Computed values

Co2PtPd (Cmmm), -2% uniaxial strain along [001] / DFT-PBE / longest distance from Pt to its first shell of neighbours: 2.683 Å / mean transverse strain: 0.542 %
Al8Cu3Pt (C222), -0.75% equibiaxial strain in (001) / DFT-PBEsol / longest distance from Pt to its first shell of neighbours: 2.616 Å / strain normal to the (001) plane: 0.623 %